Relaxed structures from a DFT study of a regular Al-O bond near the interface of amorphous Al2O3 on amorphous Si3N4

They can include metastable forms and reference structures, such as a clean host or a free molecule. Learned potentials proposed many of the starting structures, and made any amorphous part.

A reaction's end (Al52H2N72O78Si54), relaxed in r2SCAN:
258
Lattice="11 0 0 0 11 0 0 0 22.616" pbc="T T T"
Si 5.836 1.125 0.215
N 6.609 2.667 0.216
O 0.104 4.729 0.24
Si 0.873 6.189 0.163
N 4.522 4.831 0.268
N 10.733 1.916 0.413
N 0.121 10.225 0.436
O 0.011 7.516 0.518
Si 10.129 8.882 0.7
Al 1.998 9.881 0.749
N 2.283 3.213 0.791
Si 5.993 4.181 0.755
Al 8.8 2.352 0.945
O 8.609 0.548 1.084
Si 3.173 1.731 1.067
N 2.197 6.024 1.194
N 1.973 0.6 1.328
Si 3.146 4.605 1.281
Si 3.304 7.308 1.416
N 6.888 9.12 1.367
Si 0.306 0.646 1.507
N 8.777 6.026 1.646
N 6.082 0.566 1.798
N 2.483 8.674 2.027
Si 7.508 10.682 1.968
N 9.491 8.994 2.248
N 6.433 4.647 2.335
N 4.696 6.986 2.391
N 4.052 1.868 2.539
Si 5.861 8.333 2.521
Si 8.151 4.732 2.646
Si 8.669 7.477 2.606
N 8.842 3.153 2.665
Si 4.905 0.392 3.035
N 3.678 4.477 2.972
N 10.924 0.317 3.142
N 4.834 9.573 3.133
Si 5.099 5.445 3.162
N 7.107 7.467 3.337
Si 3.187 9.289 3.462
Si 9.704 10.126 3.579
N 8.096 10.773 3.623
Si 3.379 2.929 3.708
N 2.846 10.951 3.893
Si 1.332 0.839 4.05
N 1.693 2.503 3.962
N 9.541 7.211 4.011
N 0.394 4.931 4.118
Si 8.87 3.099 4.419
N 8.438 4.974 4.43
N 5.619 0.714 4.541
Si 10.175 5.817 4.674
Si 7.234 6.421 4.699
N 5.698 5.637 4.781
Si 7.226 0.435 4.958
Si 0.722 3.565 4.964
N 2.737 8.808 5.123
N 10.056 9.505 5.158
N 7.688 2.196 5.272
N 4.031 2.783 5.339
N 10.247 2.791 5.478
Si 9.362 7.965 5.548
Si 2.722 10.509 5.587
N 1.169 0.259 5.689
Si 4.905 1.386 5.891
N 7.663 7.468 5.968
N 10.268 6.681 6.206
N 7.22 10.307 6.328
Si 5.197 5.54 6.405
Si 10.886 10.426 6.359
N 1.503 3.713 6.509
Si 2.945 7.847 6.484
N 3.818 0.283 6.619
Si 3.176 3.433 6.682
N 4.618 7.254 6.702
Si 7.189 2.919 6.786
N 9.742 0.512 7.042
N 3.785 4.954 7.025
Si 7.212 8.659 7.056
N 6.062 1.654 7.169
Si 10.049 2.172 7.159
N 6.286 4.399 7.244
N 1.845 6.738 7.229
Si 8.367 10.696 7.539
Si 0.171 6.51 7.572
N 8.796 9.002 7.676
N 0.456 9.454 7.656
N 8.641 2.906 7.794
N 3.182 8.986 7.868
N 3.51 2.526 8.126
Si 0.884 3.92 8.128
Si 3.553 0.831 8.225
Si 2.939 5.832 8.217
Si 4.574 8.01 8.234
N 0.263 2.381 8.483
N 10.704 5.075 8.469
N 6.221 8.39 8.515
Si 10.159 8.863 8.628
Si 1.835 9.692 8.653
Si 6.279 1.135 8.813
N 2.073 0.352 8.869
N 7.629 0.069 9.041
Si 6.055 4.087 9.019
N 10.709 7.378 8.991
N 2.159 4.599 9.055
N 4.804 0.454 9.342
N 3.835 6.856 9.357
N 6.724 2.579 9.544
Si 8.31 3.27 9.453
Si 3.283 3.44 9.576
N 7.527 4.846 9.554
Si 1.181 1.558 9.722
N 4.686 4.307 10.007
Si 10.617 6.023 9.951
N 9.897 9.783 9.988
Si 6.235 8.409 10.248
N 1.648 9.24 10.351
Si 8.366 10.354 10.445
Al 3.094 8.071 10.639
N 2.338 2.505 10.66
N 4.729 9.051 10.725
N 9.365 3.103 10.8
O 6.31 6.742 10.833
Si 7.676 5.751 10.891
Si 4.753 10.785 10.918
N 0.238 0.85 10.986
Al 4.584 5.809 11.037
O 9.262 6.112 10.956
Si 0.228 10.066 10.995
O 0.769 5.924 11.056
N 7.482 9.044 11.175
H 2.525 10.406 11.199
Si 9.804 1.628 11.574
N 8.627 0.459 11.684
O 3.227 10.927 11.728
O 3.412 6.892 11.921
N 5.704 0.573 12.003
Al 9.244 4.099 12.36
O 7.653 5.003 12.43
Al 2.479 2.626 12.474
O 10.955 9.581 12.466
O 4.968 5.242 12.803
Al 0.998 5.799 12.753
Al 7.287 0.305 12.897
Al 7.262 8.519 12.986
O 9.768 2.418 13.193
O 4.081 2.87 13.175
O 2.049 4.341 13.225
O 10.576 4.776 13.254
Al 5.287 1.64 13.412
Al 4.302 7.268 13.449
O 6.144 7.278 13.488
Al 3.403 10.387 13.486
O 1.368 1.903 13.721
H 1.841 10.589 13.703
Al 6.503 5.535 13.809
O 1.178 7.143 13.763
O 8.867 8.232 13.786
Al 9.894 9.706 13.769
O 3.811 8.827 13.887
O 6.732 9.887 13.894
O 7.005 1.742 14.001
Al 0.385 3.362 14.023
Al 3.796 4.477 14.051
O 8.801 10.974 14.253
O 4.276 0.567 14.427
O 3.791 6.199 14.783
Al 1.031 0.469 14.946
Al 8.761 1.717 14.852
O 0.143 9.793 15.017
O 7.844 5.962 15.076
Al 0.833 8.166 15.057
O 5.875 4.338 15.15
Al 8.789 7.424 15.392
O 8.72 3.439 15.516
Al 7.46 10.275 15.51
O 10.552 1.298 15.676
O 0.476 3.705 15.746
O 3.35 3.715 15.694
O 10.491 7.323 15.961
O 2.305 0.144 16.149
Al 4.248 0.25 16.184
Al 7.412 4.579 16.179
O 2.165 8.298 16.218
Al 3.089 6.8 16.256
O 8.097 8.781 16.322
O 8.181 0.872 16.445
O 6.019 10.73 16.389
Al 4.919 3.464 16.53
Al 10.005 3.595 16.715
Al 1.942 3.955 16.723
O 1.758 5.712 16.65
O 4.849 1.763 16.864
Al 0.144 6.281 17.218
Al 9.944 0.798 17.318
Al 6.605 1.302 17.265
O 6.773 3.203 17.341
Al 2.306 9.741 17.287
O 9.736 5.198 17.429
O 6.788 5.678 17.557
O 4.161 6.832 17.645
O 3.982 10.093 17.576
O 9.585 2.465 17.993
O 4.521 4.169 18.116
O 9.571 10.185 18.051
Al 5.855 6.987 18.221
Al 8.207 8.963 18.2
O 1.479 3.423 18.334
O 6.358 8.623 18.288
O 0.488 0.794 18.362
O 1.347 9.264 18.638
Al 5.402 10.102 18.634
O 6.684 0.39 18.825
Al 6.289 4.348 18.763
O 0.763 6.434 18.842
O 8.948 7.442 18.812
Al 9.186 5.749 19.344
Al 3.67 6.192 19.276
Al 10.965 10.279 19.285
Al 1.467 1.902 19.42
Al 9.207 3.127 19.559
O 7.904 4.449 19.6
O 3.258 1.776 19.688
Al 4.001 3.358 19.674
O 10.334 4.447 19.807
O 5.388 6.129 19.816
Al 1.087 4.802 19.948
Al 1.268 7.814 19.88
O 2.935 4.788 19.998
O 3.089 7.689 19.989
O 7.993 9.447 20.073
O 5.686 3.414 20.199
O 4.506 10.155 20.16
Al 7.883 0.282 20.286
O 9.781 0.26 20.449
O 8.091 2.069 20.377
O 10.847 8.774 20.415
Al 9.195 8.166 20.585
O 1.397 0.522 20.71
O 1.049 3.13 20.93
Al 3.312 0.334 20.957
O 9.083 6.436 21.067
Al 7.208 3.401 21.219
O 1.14 6.311 21.176
Al 4.093 8.687 21.166
O 5.909 8.078 21.442
Al 10.924 0.508 21.699
O 6.738 0.05 21.782
Al 5.33 6.325 21.846
O 2.857 9.744 21.878
O 6.838 5.252 22.206
Al 7.052 9.227 22.159
O 8.79 3.721 22.266
O 8.86 8.764 22.271
N 4.186 1.193 22.395
Al 8.723 5.475 22.506
O 3.922 7.442 22.495
Si 0.787 3.244 22.58

A reaction's end (Al52H2N72O78Si54), relaxed in r2SCAN:
258
Lattice="11 0 0 0 11 0 0 0 22.616" pbc="T T T"
Si 0.872 6.194 0.149
Si 5.832 1.132 0.217
N 6.612 2.672 0.215
O 0.1 4.737 0.223
N 4.521 4.835 0.264
N 10.729 1.92 0.406
N 0.118 10.229 0.436
O 0.005 7.519 0.502
Si 10.129 8.885 0.711
Al 1.997 9.889 0.746
N 2.277 3.222 0.776
Si 5.99 4.186 0.757
Al 8.794 2.358 0.953
O 8.598 0.554 1.088
Si 3.168 1.743 1.063
N 2.193 6.03 1.181
N 1.969 0.609 1.318
Si 3.142 4.612 1.275
Si 3.298 7.314 1.415
N 6.884 9.128 1.378
Si 0.303 0.652 1.508
N 8.769 6.032 1.662
N 6.062 0.574 1.8
N 2.475 8.68 2.021
Si 7.49 10.697 1.976
N 6.42 4.652 2.338
N 9.493 8.987 2.257
N 4.684 6.991 2.394
N 4.037 1.884 2.538
Si 5.847 8.34 2.526
Si 8.649 7.484 2.622
N 8.829 3.156 2.672
Si 8.137 4.735 2.66
Si 4.88 0.402 3.04
N 3.663 4.487 2.968
N 10.918 0.321 3.14
N 4.823 9.582 3.132
Si 5.087 5.45 3.17
N 7.084 7.473 3.344
Si 3.177 9.291 3.461
Si 9.69 10.131 3.58
N 8.082 10.785 3.623
Si 3.363 2.942 3.713
N 2.845 10.959 3.892
N 1.677 2.515 3.966
N 9.486 7.216 4.045
Si 1.326 0.847 4.052
N 0.369 4.943 4.125
Si 8.854 3.104 4.43
N 8.417 4.971 4.441
N 5.601 0.734 4.539
Si 10.15 5.828 4.691
Si 7.217 6.427 4.71
N 5.679 5.636 4.79
Si 7.205 0.441 4.959
Si 0.705 3.579 4.974
N 2.733 8.803 5.112
N 10.031 9.507 5.149
N 7.672 2.198 5.283
N 4.016 2.805 5.345
N 10.23 2.8 5.485
Si 9.321 7.978 5.589
Si 2.718 10.505 5.592
N 1.162 0.256 5.68
Si 4.889 1.405 5.895
N 7.617 7.468 5.993
N 10.241 6.683 6.218
N 7.186 10.312 6.324
Si 10.87 10.428 6.339
Si 5.186 5.537 6.422
N 1.486 3.733 6.517
Si 2.936 7.838 6.478
N 3.814 0.292 6.618
Si 3.159 3.453 6.695
N 4.622 7.251 6.715
Si 7.175 2.919 6.799
N 9.725 0.512 7.029
N 3.772 4.969 7.061
Si 7.16 8.668 7.074
N 6.042 1.659 7.183
Si 10.031 2.173 7.162
N 1.828 6.742 7.245
N 6.274 4.394 7.26
Si 8.347 10.698 7.523
Si 0.148 6.507 7.582
N 8.771 8.999 7.645
N 0.437 9.426 7.597
N 8.621 2.897 7.812
N 3.18 8.992 7.824
N 3.49 2.535 8.127
Si 0.866 3.928 8.145
Si 3.525 0.84 8.222
Si 4.54 8.008 8.243
Si 2.918 5.85 8.257
N 0.245 2.379 8.471
N 10.685 5.076 8.491
N 6.168 8.437 8.564
Si 10.146 8.87 8.593
Si 1.813 9.657 8.608
N 2.04 0.326 8.811
Si 6.256 1.13 8.823
N 7.597 0.053 9.029
Si 6.039 4.078 9.038
N 10.641 7.376 8.972
N 2.138 4.605 9.081
N 4.767 0.491 9.384
N 3.802 6.901 9.405
Si 8.299 3.263 9.473
N 6.708 2.564 9.578
Si 3.257 3.438 9.596
N 7.51 4.833 9.577
Si 1.181 1.538 9.678
N 9.902 9.835 9.921
N 4.666 4.315 10.011
Si 10.583 6.051 9.966
N 1.574 9.145 10.224
Si 6.186 8.451 10.301
Si 8.376 10.35 10.414
N 2.32 2.469 10.629
Al 3.037 8.145 10.749
N 9.367 3.094 10.809
O 6.293 6.756 10.849
Si 7.664 5.751 10.905
N 4.697 9.112 10.876
Si 0.275 10.049 10.919
N 0.277 0.835 10.979
Al 4.566 5.821 11.039
O 9.22 6.187 10.955
Si 4.583 10.859 10.961
O 0.732 5.971 11.077
N 7.49 9.052 11.19
N 8.641 0.47 11.638
Si 9.848 1.615 11.551
O 3.24 0.15 11.889
O 3.457 6.907 11.977
N 5.69 0.422 12.141
Al 2.653 1.782 12.303
Al 9.24 4.02 12.411
O 7.668 4.963 12.438
O 10.891 9.544 12.362
H 2.415 9.31 12.538
H 2.014 8.702 12.684
O 4.98 5.183 12.816
Al 0.948 5.804 12.775
Al 7.382 0.324 12.882
Al 7.358 8.449 12.965
O 4.001 2.775 13.077
O 9.832 2.338 13.179
O 1.995 4.445 13.348
O 10.57 4.723 13.261
Al 5.354 1.756 13.432
Al 4.371 7.229 13.497
O 6.23 7.223 13.474
Al 4.865 10.202 13.457
O 1.443 1.711 13.71
Al 9.953 9.714 13.724
Al 6.525 5.471 13.823
O 1.124 7.177 13.756
O 8.911 8.253 13.825
O 7.096 1.783 13.928
Al 0.627 3.365 13.91
Al 3.69 4.405 13.937
O 6.684 9.844 13.889
O 4.098 8.826 14.055
O 8.779 10.92 14.242
O 4.495 0.581 14.48
Al 8.825 1.716 14.838
O 3.829 6.15 14.79
O 0.317 9.861 14.858
Al 1.022 0.541 15.049
O 7.893 5.95 15.092
Al 0.879 8.191 15.066
O 5.978 4.27 15.159
Al 8.827 7.409 15.42
O 8.768 3.414 15.502
Al 7.504 10.265 15.561
O 10.525 1.253 15.712
O 0.562 3.572 15.685
O 3.398 3.666 15.653
O 10.532 7.404 15.999
O 2.354 0.128 16.114
Al 4.275 0.253 16.199
Al 7.487 4.559 16.197
Al 3.118 6.769 16.242
O 2.208 8.285 16.214
O 8.117 8.768 16.337
O 8.189 0.863 16.432
O 6.052 10.695 16.419
Al 4.959 3.457 16.503
O 1.766 5.683 16.592
Al 10.087 3.567 16.663
Al 1.987 3.929 16.683
O 4.891 1.757 16.892
Al 0.181 6.281 17.202
Al 6.631 1.303 17.288
O 9.793 5.181 17.349
Al 2.349 9.724 17.281
Al 9.929 0.801 17.358
O 6.832 3.187 17.367
O 6.813 5.671 17.562
O 4.166 6.821 17.649
O 4.004 10.11 17.596
O 9.609 2.481 17.981
O 4.55 4.154 18.093
O 9.584 10.177 18.051
Al 5.862 6.971 18.224
Al 8.219 8.953 18.222
O 1.498 3.419 18.304
O 6.371 8.607 18.3
O 0.501 0.794 18.35
O 1.363 9.267 18.62
Al 5.427 10.095 18.649
O 6.713 0.382 18.837
Al 6.309 4.332 18.754
O 0.838 6.434 18.811
O 8.976 7.434 18.815
Al 3.673 6.205 19.286
Al 10.991 10.28 19.287
Al 1.475 1.909 19.41
Al 9.176 5.761 19.378
Al 9.219 3.144 19.541
O 7.915 4.458 19.608
O 3.263 1.779 19.682
Al 4.019 3.356 19.654
O 10.347 4.474 19.773
O 5.39 6.131 19.822
Al 1.104 4.808 19.924
Al 1.287 7.816 19.871
O 2.949 4.782 19.982
O 3.103 7.705 19.994
O 8.012 9.444 20.069
O 5.7 3.409 20.192
O 4.524 10.162 20.169
Al 7.9 0.284 20.299
O 9.793 0.257 20.442
O 8.115 2.077 20.37
O 10.866 8.773 20.406
Al 9.213 8.175 20.601
O 1.399 0.52 20.697
O 1.036 3.133 20.91
Al 3.32 0.34 20.955
O 9.084 6.446 21.085
Al 7.22 3.402 21.222
O 1.143 6.313 21.159
Al 4.105 8.697 21.176
O 5.918 8.084 21.448
Al 10.931 0.512 21.698
O 6.745 0.054 21.784
Al 5.333 6.329 21.85
O 2.861 9.753 21.876
O 6.84 5.258 22.211
Al 7.053 9.231 22.177
O 8.793 3.728 22.269
O 8.862 8.778 22.276
N 4.185 1.205 22.392
Al 8.721 5.481 22.525
O 3.927 7.45 22.497
Si 0.781 3.25 22.568

A reaction's end (Al52H2N72O78Si54), relaxed in r2SCAN:
258
Lattice="11 0 0 0 11 0 0 0 22.616" pbc="T T T"
Si 5.834 1.127 0.215
N 6.609 2.668 0.212
O 0.101 4.73 0.228
Si 0.871 6.189 0.153
N 4.52 4.832 0.263
N 10.73 1.916 0.407
N 0.12 10.225 0.434
O 0.006 7.515 0.506
Si 10.129 8.882 0.706
Al 1.998 9.885 0.745
N 2.28 3.217 0.78
Si 5.989 4.182 0.754
Al 8.797 2.355 0.95
O 8.603 0.551 1.087
Si 3.17 1.737 1.063
N 2.193 6.027 1.184
N 1.971 0.604 1.319
Si 3.142 4.609 1.276
Si 3.299 7.311 1.415
N 6.887 9.123 1.377
Si 0.304 0.648 1.507
N 8.766 6.033 1.653
N 6.071 0.569 1.799
N 2.477 8.677 2.023
Si 7.499 10.691 1.975
N 6.423 4.65 2.335
N 9.491 8.992 2.253
N 4.687 6.989 2.391
N 4.043 1.877 2.537
Si 5.85 8.338 2.526
Si 8.65 7.485 2.612
N 8.831 3.157 2.667
Si 8.139 4.736 2.654
Si 4.891 0.399 3.039
N 3.668 4.483 2.968
N 10.92 0.318 3.141
N 4.825 9.58 3.131
Si 5.091 5.448 3.166
N 7.09 7.474 3.346
Si 3.178 9.293 3.461
Si 9.696 10.129 3.583
N 8.088 10.78 3.626
Si 3.368 2.937 3.71
N 2.843 10.958 3.893
N 1.682 2.51 3.963
N 9.505 7.215 4.026
Si 1.327 0.843 4.054
N 0.373 4.935 4.107
Si 8.857 3.104 4.424
N 8.422 4.975 4.435
N 5.608 0.727 4.541
Si 10.159 5.824 4.676
Si 7.223 6.429 4.71
N 5.687 5.638 4.786
Si 7.213 0.439 4.961
Si 0.709 3.576 4.963
N 2.734 8.807 5.115
N 10.041 9.507 5.159
N 7.676 2.199 5.278
N 4.021 2.8 5.341
N 10.234 2.799 5.479
Si 9.341 7.97 5.566
Si 2.719 10.508 5.593
N 1.163 0.256 5.686
Si 4.895 1.401 5.894
N 7.64 7.473 5.99
N 10.255 6.681 6.204
N 7.202 10.311 6.33
Si 5.189 5.54 6.415
Si 10.876 10.428 6.357
N 1.49 3.738 6.504
Si 2.937 7.845 6.479
N 3.817 0.291 6.618
Si 3.162 3.453 6.685
N 4.622 7.257 6.707
Si 7.178 2.922 6.792
N 9.729 0.516 7.035
N 3.774 4.97 7.045
Si 7.186 8.669 7.079
N 6.051 1.659 7.179
Si 10.032 2.178 7.156
N 1.832 6.747 7.235
N 6.274 4.396 7.253
Si 8.355 10.701 7.535
Si 0.153 6.509 7.575
N 0.439 9.445 7.637
N 8.777 9.01 7.686
N 8.623 2.904 7.805
N 3.179 8.992 7.841
N 3.49 2.54 8.12
Si 0.867 3.933 8.129
Si 3.531 0.846 8.219
Si 2.923 5.851 8.239
Si 4.552 8.011 8.233
N 0.249 2.385 8.456
N 10.68 5.074 8.475
N 6.18 8.433 8.555
Si 10.153 8.869 8.63
Si 1.821 9.666 8.642
N 2.052 0.334 8.826
Si 6.268 1.136 8.82
N 7.613 0.063 9.04
Si 6.037 4.083 9.031
N 10.665 7.372 8.972
N 2.138 4.614 9.063
N 4.779 0.497 9.369
N 3.815 6.892 9.385
Si 8.299 3.276 9.465
N 6.711 2.573 9.573
Si 3.253 3.447 9.587
N 7.504 4.845 9.567
Si 1.179 1.553 9.671
N 4.664 4.316 10.006
Si 10.581 6.04 9.957
N 9.91 9.782 10.001
Si 6.187 8.456 10.291
N 1.595 9.159 10.281
Si 8.378 10.35 10.429
N 2.306 2.493 10.622
Al 3.064 8.131 10.698
N 9.363 3.111 10.804
O 6.286 6.763 10.848
N 4.695 9.118 10.842
Si 7.658 5.759 10.899
O 9.214 6.196 10.941
Si 4.576 10.867 10.941
N 0.261 0.855 10.959
Al 4.555 5.822 11.03
Si 0.295 10.071 10.966
O 0.722 5.942 11.072
N 7.477 9.06 11.196
Si 9.835 1.63 11.548
N 8.634 0.48 11.641
O 3.228 0.177 11.835
O 3.425 6.917 11.95
N 5.677 0.422 12.134
Al 2.638 1.798 12.291
Al 9.234 4.035 12.411
O 7.655 4.978 12.433
O 0.004 9.685 12.474
O 4.954 5.201 12.81
Al 0.939 5.837 12.775
Al 7.368 0.33 12.882
Al 7.33 8.45 12.963
O 3.987 2.783 13.079
O 9.805 2.354 13.173
O 10.56 4.744 13.266
Al 5.333 1.754 13.431
O 1.985 4.478 13.36
Al 4.855 10.204 13.431
H 1.835 10.298 13.413
Al 4.33 7.224 13.472
O 6.195 7.234 13.479
O 1.421 1.744 13.697
O 1.111 7.243 13.713
Al 6.504 5.482 13.819
O 8.894 8.248 13.802
Al 9.927 9.712 13.757
O 7.071 1.787 13.928
Al 0.622 3.39 13.917
Al 3.676 4.412 13.943
O 4.012 8.839 13.938
O 6.654 9.839 13.892
H 2.351 10.191 13.941
O 8.741 10.924 14.23
O 4.473 0.568 14.473
Al 8.814 1.72 14.829
O 3.81 6.166 14.789
Al 1.008 0.498 15.004
O 0.167 9.827 15.013
O 7.871 5.952 15.083
Al 0.839 8.183 15.073
O 5.956 4.277 15.152
Al 8.811 7.404 15.407
O 8.749 3.418 15.498
Al 7.484 10.268 15.561
O 10.518 1.264 15.687
O 0.545 3.596 15.691
O 3.385 3.672 15.655
O 10.51 7.346 15.984
O 2.326 0.138 16.121
Al 4.25 0.259 16.199
Al 7.47 4.561 16.19
Al 3.101 6.775 16.246
O 2.194 8.291 16.199
O 8.107 8.766 16.324
O 8.176 0.86 16.423
O 6.031 10.693 16.423
Al 4.947 3.461 16.502
O 1.76 5.684 16.608
Al 10.067 3.556 16.66
Al 1.975 3.927 16.688
O 4.879 1.76 16.884
Al 0.162 6.256 17.207
Al 9.932 0.788 17.336
Al 6.621 1.304 17.285
Al 2.321 9.729 17.277
O 6.818 3.187 17.36
O 9.769 5.162 17.372
O 6.801 5.669 17.557
O 4.157 6.823 17.648
O 3.981 10.108 17.589
O 9.6 2.462 17.973
O 9.569 10.175 18.049
O 4.541 4.155 18.093
Al 5.854 6.97 18.221
Al 8.21 8.947 18.216
O 0.495 0.782 18.346
O 1.492 3.41 18.306
O 6.362 8.606 18.291
O 1.345 9.253 18.616
Al 5.414 10.095 18.633
O 6.702 0.381 18.832
Al 6.301 4.331 18.751
O 0.804 6.423 18.82
O 8.963 7.427 18.81
Al 3.667 6.2 19.284
Al 10.975 10.272 19.282
Al 1.472 1.898 19.406
Al 9.18 5.748 19.365
Al 9.211 3.13 19.532
O 7.91 4.45 19.601
O 3.261 1.773 19.679
Al 4.011 3.353 19.653
O 10.34 4.453 19.782
O 5.384 6.13 19.82
Al 1.095 4.798 19.932
Al 1.273 7.807 19.87
O 2.941 4.779 19.98
O 3.091 7.698 19.991
O 8.004 9.437 20.068
O 5.693 3.408 20.189
O 4.517 10.154 20.16
Al 7.893 0.278 20.293
O 9.788 0.252 20.443
O 8.107 2.07 20.368
O 10.855 8.767 20.406
Al 9.203 8.165 20.596
O 1.397 0.515 20.695
O 1.044 3.128 20.915
Al 3.319 0.335 20.953
O 9.084 6.436 21.076
Al 7.216 3.398 21.217
O 1.139 6.306 21.163
Al 4.099 8.691 21.169
O 5.914 8.08 21.447
Al 10.929 0.508 21.695
O 6.743 0.048 21.783
Al 5.33 6.325 21.848
O 2.861 9.75 21.875
O 6.837 5.253 22.206
Al 7.051 9.227 22.173
O 8.789 3.723 22.268
O 8.86 8.769 22.274
N 4.186 1.198 22.391
Al 8.718 5.476 22.517
O 3.922 7.446 22.494
Si 0.784 3.245 22.57
